According to HSE06, a native Co interstitial (Coᵢ) in MgCoBO₄ (Pnma) has an ε(+2/0) − Ev of 2.51 eV, an Ec − ε(+2/0) of 1.89 eV, an ε(0/-1) − Ev of 4.30 eV and an Ec − ε(0/-1) of 0.10 eV.
At the HSE06 level, H in an interstitial position (Hᵢ) in CuTiPSe₅ (P1̄) shows an ε(+1/0) − Ev of 0.43 eV and an Ec − ε(+1/0) of 0.50 eV.
According to PBE0, a pair made of a substitutional N impurity at the O site and a substitutional Ba impurity at the Hf site (N_O–Ba_Hf) in m-hafnium(IV) oxide has an ε(+2/-1) − Ev of 2.37 eV and an ε(-1/-3) − Ev of 3.54 eV.
According to r2SCAN+rVV10 with HSE06 band edges, a substitutional Sb impurity at the Te site (Sb_Te) in 2H-tungsten(IV) telluride has an ε(0/-1) − Ev of 0.09 eV and an Ec − ε(0/-1) of 1.15 eV.
According to r2SCAN with HSE06 band edges, Sc on Be's site in Be2PN3 (Cmc21) (remark: further charges may be stable) has an ε(+1/-1) − Ev of 5.11 eV and an Ec − ε(+1/-1) of 1.22 eV.
At the r2SCAN+rVV10 with HSE06 band edges level, a substitutional Cl impurity at the O site (Cl_O) in PdSe₂O₅ (C2/c) (site (0.13, 0.23, 0.13), multiplicity 8, Wyckoff letter f) shows an ε(+1/0) − Ev of 1.76 eV, an Ec − ε(+1/0) of 1.09 eV, an ε(0/-1) − Ev of 2.27 eV and an Ec − ε(0/-1) of 0.58 eV.
At the r2SCAN with HSE06 band edges level, a substitutional Mg impurity at the Na site (Mg_Na) in NASICON NaSn₂(PO₄)₃ (R3̄c) shows an ε(+1/-1) − Ev of 4.00 eV and an Ec − ε(+1/-1) of 1.36 eV.
At the DD-RSH-CAM level, Mg on Li's site in Li2Pt(IO3)6 (P3) (site 1a at 0 0 0) shows an ε(+1/0) − Ev of 2.86 eV, an Ec − ε(+1/0) of 2.05 eV, an ε(0/-1) − Ev of 3.52 eV and an Ec − ε(0/-1) of 1.39 eV.
According to r2SCAN with HSE06 band edges, a substitutional Cl impurity at the O site (Cl_O) in KErO₂ (R3̄m) (remark: 4f levels left out) has an ε(+1/0) − Ev of 5.58 eV and an Ec − ε(+1/0) of 0.06 eV.
At the DD-RSH-CAM level, H in an interstitial position (Hᵢ) in calcium ferrite-type magnesium aluminium oxide shows an ε(+1/-1) − Ev of 5.94 eV and an Ec − ε(+1/-1) of 3.13 eV.
According to DD-RSH-CAM, the O vacancy (V_O) in scandium orthotantalate (ScTaO₄) (Pnc2) (crystallographic site 4c, frac. coords. [0.19, 0.21, 0.29]) (remark: further charges may be stable) has an ε(+2/+1) − Ev of 4.33 eV, an Ec − ε(+2/+1) of 2.02 eV, an ε(+1/0) − Ev of 5.03 eV and an Ec − ε(+1/0) of 1.32 eV.
At the HSE06 level, a pair made of a substitutional Y impurity at the Zr site and a substitutional Ga impurity at the Hf site (Y_Zr–Ga_Hf) in hafnium zirconate (HfZrO₄) (Pc) (modeled as an ordered alloy) shows an ε(0/-2) − Ev of 1.38 eV and an Ec − ε(0/-2) of 4.20 eV.